First-principles data

We ran B3LYP-D4/C-PCM with no outer waters on [NiCl$_3$(H$_2$O)$_3$]⁻ in aqueous solution (octahedral, triplet) and found that its highest harmonic vibrational frequency is 3773 cm^-1.